First-principles data

With ωB97M-V//ωB97X-D3(BJ), we obtain for the electron-induced heterolytic cleavage RhHCl2 → RhCl2⁺ + H⁻ in the gas phase (remark: not checked against measurements; a ground state's spin is unsure) a minimum energy thermochemically required for the reaction at 0 K of 11.82 eV.

Calculations on the gas-phase ion-pair formation e⁻ + nPrOH → CH3CH2CH2O⁺ (rearranged) + H⁻ + e⁻ (parent molecule: 1-propanol) with ωB97M-V//ωB97X-D3(BJ) (remark: not checked against measurements) yield a minimum energy thermochemically required for the reaction at 0 K of 9.66 eV.

With B2GP-PLYP-D3(BJ)//ωB97X-D3(BJ), we obtain for the gas-phase dissociative electron attachment e⁻ + AlCl3(NHMe2) → AlCl3⁻ + HNMe2 (remark: not checked against measurements) a minimum energy thermochemically required for the reaction at 0 K of 0.58 eV.

With B2GP-PLYP-D3(BJ)//ωB97X-D3(BJ), we obtain for the gas-phase dissociative electron attachment e⁻ + PhCF3 → C7H5F2⁻ (SMILES F[C](F)c1ccccc1) + F (parent molecule: trifluoromethylbenzene) (remark: not checked against measurements) a minimum energy thermochemically required for the reaction at 0 K of 4.00 eV.